DFT results

At the transition-state theory on optB88-vdW//r2SCAN+rVV10 level, the reaction HfCl4 → HfCl3* + Cl* at a full inhibitor layer of 1,2,4-triazole (bound by triazole → C2H2N3* + ½ H2; 5.4 per nm²), less one molecule per cell, on bare Cu(111) (1.48 nm² cell, gas at 10 Pa) (remark: not checked against measurements; the inhibitors move aside, over an unknown barrier; the product can fall back, so it assumes a further step that takes 1 s; with estimated vibrations) shows a log10 of the net rate per site in s⁻¹ at 150 °C, ignoring competing reactions of -0.8, a log10 of the net rate per site in s⁻¹ at 250 °C, ignoring competing reactions of -0.5 and a log10 of the net rate per site in s⁻¹ at 350 °C, ignoring competing reactions of -0.4.
According to transition-state theory on r2SCAN+rVV10, the reaction [C2H3O2]* + Mo(PhEt)2 → [C2H3O2]Mo(PhEt)* + PhEt (Mo(PhEt)2 = bis(ethylbenzene)molybdenum) at a full inhibitor layer of acetic acid (bound by AcOH + OH* → C2H3O2* + H2O; 5.4 per nm²), less one molecule per cell, on a-Al2O3 slab with 7.2 surface OH per nm² (1.11 nm² supercell, gas pressure 10 Pa) (remark: not checked against measurements; a higher saddle may lie on the way; an unconfirmed saddle; one patch of a glass that a learned potential made; the reference layer relaxed to a lower form; the slab has a lower form; with estimated vibrations) has a log10 of the net rate per site in s⁻¹ at 150 °C, ignoring competing reactions of -12.4, a log10 of the net rate per site in s⁻¹ at 250 °C, ignoring competing reactions of -10.2 and a log10 of the net rate per site in s⁻¹ at 350 °C, ignoring competing reactions of -8.7.
According to transition-state theory on HSE06-D3(BJ)//r2SCAN+rVV10, the reaction O-H* + Hf(NMe2)4 → O-Hf(NMe2)3* + HNMe2 (Hf(NMe2)4 = tetrakis(dimethylamido)hafnium) at a full inhibitor layer of bis(dimethylamino)dimethylsilane (bound by SiMe2(NMe2)2 + H* → SiC4H12N* + C2H7N; 2.0 per nm²), less one molecule per cell, on β-Si3N4(0001) with mixed OH/NH termination (6.0 and 6.0 groups per nm², respectively) (1.50 nm² supercell, gas pressure 10 Pa) (remark: not checked against measurements; an unconfirmed saddle; the separated products may be too high; the slab has a lower form; with estimated vibrations) has a log10 of the net rate per site in s⁻¹ at 150 °C, ignoring competing reactions of 4.1, a log10 of the net rate per site in s⁻¹ at 250 °C, ignoring competing reactions of 4.1 and a log10 of the net rate per site in s⁻¹ at 350 °C, ignoring competing reactions of 4.0.
At the transition-state theory on optB88-vdW//r2SCAN+rVV10 level, the reaction O-H* + HfCp2Me2 → O-Hf(C5H5)2Me* + CH4 (HfCp2Me2 = bis(cyclopentadienyl)dimethylhafnium) at a full inhibitor layer of trimethoxy(propyl)silane (bound by Si(nPr)(OMe)3 + H* → SiC5H13O2* + CH4O; 2.8 per nm²) on amorphous SiO2 with 4.1 OH per nm² (1.45 nm² cell, gas at 10 Pa) (remark: not checked against measurements; from a constrained structure, not a true saddle; one patch of a glass that a learned potential made; the final products' energy is unknown; the slab has a lower form; with estimated vibrations) shows a log10 of the net rate per site in s⁻¹ at 150 °C, ignoring competing reactions of -48.9, a log10 of the net rate per site in s⁻¹ at 250 °C, ignoring competing reactions of -39.9 and a log10 of the net rate per site in s⁻¹ at 350 °C, ignoring competing reactions of -33.8.
At the transition-state theory on optB88-vdW//r2SCAN+rVV10 level, the reaction HfCp(NMe2)3 → Hf(C5H5)(NMe2)2* + NMe2* (HfCp(NMe2)3 = (cyclopentadienyl)tris(dimethylamido)hafnium) at a full inhibitor layer of butylphosphonic acid (bound by BuPO3H2 → PC4H10O3* + ½ H2; 5.4 per nm²), less one molecule per cell, on bare tungsten(110) (1.48 nm² supercell, gas pressure 10 Pa) (remark: not checked against measurements; a surface atom is drawn up, over an unknown barrier; from a constrained structure, not a true saddle; the final products' energy is unknown; the inhibitors move aside, over an unknown barrier; the reference layer relaxed to a lower form; with estimated vibrations) shows a log10 of the net rate per site in s⁻¹ at 150 °C, ignoring competing reactions of -108.9, a log10 of the net rate per site in s⁻¹ at 250 °C, ignoring competing reactions of -89.4 and a log10 of the net rate per site in s⁻¹ at 350 °C, ignoring competing reactions of -76.2.
At the transition-state theory on optB88-vdW//r2SCAN+rVV10 level, the reaction HfCp(NMe2)3 → C11H22HfN3* + H* (by C-H scission; HfCp(NMe2)3 = (cyclopentadienyl)tris(dimethylamido)hafnium) at a full inhibitor layer of butylamine (bound by BuNH2 → C4H10N* + ½ H2; 2.5 per nm²) on bare ruthenium(0001) (1.57 nm² supercell, gas pressure 10 Pa) (remark: not checked against measurements; assumes that the H is carried off; the inhibitors move aside, over an unknown barrier; with estimated vibrations) shows a log10 of the net rate per site in s⁻¹ at 150 °C, ignoring competing reactions of -9.5, a log10 of the net rate per site in s⁻¹ at 250 °C, ignoring competing reactions of -9.0 and a log10 of the net rate per site in s⁻¹ at 350 °C, ignoring competing reactions of -8.7.
According to transition-state theory on ωB97M-V//r2SCAN+rVV10, the reaction O-H* + Hf(NMe2)4 → O-Hf(NMe2)3* + HNMe2 (Hf(NMe2)4 = tetrakis(dimethylamido)hafnium) at a full inhibitor layer of ethanethiol (bound by EtSH + OH* → C2H5S* + H2O; 3.3 per nm²), less one molecule per cell, on a-HfO2 slab with 6.7 surface OH per nm² (1.19 nm² supercell, gas pressure 10 Pa) (remark: not checked against measurements; an unconfirmed saddle; one patch of a glass that a learned potential made; the separated products may be too high; with estimated vibrations) has a log10 of the net rate per site in s⁻¹ at 150 °C, ignoring competing reactions of 4.1, a log10 of the net rate per site in s⁻¹ at 250 °C, ignoring competing reactions of 4.1 and a log10 of the net rate per site in s⁻¹ at 350 °C, ignoring competing reactions of 4.0.
At the transition-state theory on r2SCAN+rVV10 level, the reaction [C2H3O2]* + Ru(PhEt)(Et-chd) → [C2H3O2]Ru(PhEt)* + Et-chd (Ru(PhEt)(Et-chd) = (1-ethyl-1,4-cyclohexadiene)(ethylbenzene)ruthenium) at a full inhibitor layer of acetic acid (bound by AcOH → C2H3O2* + ½ H2; 5.6 per nm²) on clean TiN(100) (1.78 nm² supercell, gas pressure 10 Pa) (remark: not checked against measurements; from a constrained structure, not a true saddle; its electronic state is in doubt; the final products' energy is unknown; with estimated vibrations) shows a log10 of the net rate per site in s⁻¹ at 150 °C, ignoring competing reactions of -56.6, a log10 of the net rate per site in s⁻¹ at 250 °C, ignoring competing reactions of -46.0 and a log10 of the net rate per site in s⁻¹ at 350 °C, ignoring competing reactions of -38.8.
According to transition-state theory on HSE06-D3(BJ)//r2SCAN+rVV10, the reaction O-H* + HfCp2Me2 → O-Hf(C5H5)2Me* + CH4 (HfCp2Me2 = bis(cyclopentadienyl)dimethylhafnium) on a-Ta2O5 slab with 4.7 surface OH per nm² (1.27 nm² supercell, gas pressure 10 Pa) (remark: r2SCAN+rVV10 missed its lab check on sticking probabilities; one patch of a glass that a learned potential made; the saddle covers only part of the step; the slab has a lower form) has a log10 of the net rate per site in s⁻¹ at 150 °C, ignoring competing reactions of 4.1, a log10 of the net rate per site in s⁻¹ at 250 °C, ignoring competing reactions of 4.1, a log10 of the net rate per site in s⁻¹ at 350 °C, ignoring competing reactions of 4.1 and a log10 of the net rate per site in s⁻¹ at 450 °C, ignoring competing reactions of 4.0.
According to transition-state theory on r2SCAN+rVV10, the reaction MoO2(acac)2 → MoO(acac)2* + O* (MoO2(acac)2 = bis(acetylacetonato)dioxomolybdenum) at a full inhibitor layer of butanethiol (bound by BuSH → C4H9S* + ½ H2; 5.9 per nm²), less one molecule per cell, on bare Mo(110) (1.54 nm² cell, gas at 10 Pa) (remark: not checked against measurements; from a constrained structure, not a true saddle; the inhibitors move aside, over an unknown barrier; the top may be a constrained point on the way into the layer; with estimated vibrations) has a log10 of the net rate per site in s⁻¹ at 150 °C, ignoring competing reactions of -22.7, a log10 of the net rate per site in s⁻¹ at 250 °C, ignoring competing reactions of -18.9 and a log10 of the net rate per site in s⁻¹ at 350 °C, ignoring competing reactions of -16.3.
At the transition-state theory on optB88-vdW//r2SCAN+rVV10 level, the reaction WCl5 → WCl4* + Cl* (with one of the surface's O pulled off it and onto the W, so that the unit has no bond to the surface) on Cu2O(100) with a bridging OH density of 5.6 nm⁻², as a model of the native oxide on Cu (1.43 nm² supercell, gas pressure 10 Pa) (remark: r2SCAN+rVV10 missed its lab check on sticking probabilities; a lower path may exist; a lower, reacted state exists; an electron probably moves on adsorption; includes a rearrangement of the surface; other bonds change too; the product can fall back, so it assumes a further step that takes 1 s) shows a log10 of the net rate per site in s⁻¹ at 150 °C, ignoring competing reactions of 4.0, a log10 of the net rate per site in s⁻¹ at 250 °C, ignoring competing reactions of 3.7, a log10 of the net rate per site in s⁻¹ at 350 °C, ignoring competing reactions of 3.0 and a log10 of the net rate per site in s⁻¹ at 450 °C, ignoring competing reactions of 1.0.
According to transition-state theory on rev-vdW-DF2//r2SCAN+rVV10, the reaction Ru(tmm)(CO)3 → Ru(tmm)(CO)2* + CO (Ru(tmm)(CO)3 = tricarbonyl(trimethylenemethane)ruthenium) at a full inhibitor layer of butylphosphonic acid (bound by BuPO3H2 + OH* → PC4H10O3* + H2O; 3.4 per nm²) on a-TiO2 slab with 4.1 surface OH per nm² (1.46 nm² supercell, gas pressure 10 Pa) (remark: not checked against measurements; one patch of a glass that a learned potential made; with estimated vibrations) has a log10 of the net rate per site in s⁻¹ at 150 °C, ignoring competing reactions of -22.9, a log10 of the net rate per site in s⁻¹ at 250 °C, ignoring competing reactions of -18.7 and a log10 of the net rate per site in s⁻¹ at 350 °C, ignoring competing reactions of -15.8.